Simulation summary

* LaZnPO (#166), substitutional In impurity at the Zn site (In_Zn), substituted fraction x = 1/8: HSE06 theoretical widest band gap in the vicinity of the Fermi level 1.554 eV, theoretical E_LUMO − E_HOMO 0.000 eV [experimental value: undoped LaZnPO (phase not stated): optical gap 1.7 eV (direct allowed; weak absorption tail below 3 eV, assigned with bulk data and calculations, optical absorption)]